Computed values

| Crystal | System | Functional | Remark | Zero-point energy of the transition state minus that of the reactant state, with hydrogen [eV] | Zero-point energy contribution to the forward reaction barrier for deuterium [eV] | Zero-point contribution to the barrier of the back reaction with hydrogen [eV] | ZPE(transition state) − ZPE(final state) for deuterium [eV] | ZPE correction to the reaction energy (H) [eV] | ZPE correction to the reaction energy (D) [eV] |
|---|---|---|---|---|---|---|---|---|---|
| a Ga dangling bond (backed by three N) near the interface of SiO2 on the polar faces of Al0.25Ga0.75N | 0.6 Å into the Al0.25Ga0.75N from interface 1, the metal face, (0001), of Al0.25Ga0.75N against SiO2, total charge 0, reaction: Ga• + H2O → Ga-OH + H | DFT (r2SCAN) | one path at one site in one model; the released atom ends up bonded, not free; more than one step, with one saddle converged; the products have a lower arrangement; only H's modes are counted, with one too many at the saddle; not checked against measurements | -0.180 | -0.127 | -0.027 | -0.019 | -0.153 | -0.108 |
| Ge dangling bond back-bonded to three O atoms near the GeO2/Ge(001) interface | 3.7 Å into the amorphous GeO2 from interface 2, total charge 0, reaction: Ge• + H2O → Ge-OH + H | DFT (r2SCAN) | one path at one site in one model; the released atom ends up bonded, not free; the reactants have a lower arrangement; only H's modes are counted; not checked against measurements | -0.187 | -0.132 | -0.086 | -0.061 | -0.102 | -0.072 |
| carbon dangling bond back-bonded to three silicon atoms near the interface of SiO2 with the (1-100) face of 4H-SiC | 1.2 Å into the 4H-SiC from interface 2, total charge 0, reaction: C• + H2 → C-H + H | DFT (r2SCAN) | one path at one site in one model; only H's modes are counted; the same calculation in HSE06 missed its lab check | -0.017 | -0.012 | -0.028 | -0.020 | 0.011 | 0.008 |
| near-interface N-Ga3 dangling bond for Al2SiO5 on GaN(0001) | 1.0 Å into the GaN from interface 2, the N face, (000-1), of GaN against Al2SiO5, total charge 0, reaction: N-H + H′2 → N-H′ + HH′ | DFT (r2SCAN) | one path at one site in one model; only H's modes are counted; not checked against measurements | -0.046 | -0.032 | -0.047 | -0.033 | 0.001 | 0.001 |
| trivalent Si center back-bonded to two Si atoms and one O atom near the Si(001)/HfSiO4 interface | 0.6 Å into the Si from interface 2, the lower (001) face of Si against HfSiO4, total charge 0, reaction: Si• + HCl → Si-Cl + H | DFT (r2SCAN) | one path at one site in one model; the released atom ends up bonded, not free; an end point may not be fully relaxed; a higher saddle may be missing; the path dips below its end; only H's modes are counted; not checked against measurements | -0.036 | -0.025 | 0.042 | 0.030 | -0.078 | -0.055 |
| a Si dangling bond (backed by two O and one Si) near the interface of SiO2 on Si(111) | 1.4 Å into the amorphous SiO2 from interface 1, total charge 0, reaction: Si• + HF → Si-F + H | DFT (r2SCAN) | one path at one site in one model; the released atom ends up bonded, not free; only H's modes are counted, with one too many at the saddle; not checked against measurements | -0.005 | -0.003 | -0.019 | -0.014 | 0.015 | 0.010 |